RPBE gives an ordered alloy formed by replacing 1 out of every 16 Cu atoms with La in copper (Fm-3m) (neutral Im-3m Cu15La cell, [110] uniaxial tensile loading, all other stresses relaxed to zero) (remark: so low a stress is rough, and there may be a later peak; past the peak, where the crystal may have given way) a true stress σ at a tensile strain of 4.7% of 1.35 GPa.

RPBE gives table salt (Fm-3m) (under uniaxial tension along [110], all other stress components relaxed) a true stress σ at a tensile strain of 15% of 2.98 GPa, a true stress σ at a tensile strain of 15.6% of 3.05 GPa, a true stress σ at a tensile strain of 16.2% of 3.10 GPa, a true stress σ at a tensile strain of 16.9% of 3.16 GPa, a true stress σ at a tensile strain of 17.5% of 3.21 GPa and a true stress σ at a tensile strain of 18.1% of 3.26 GPa.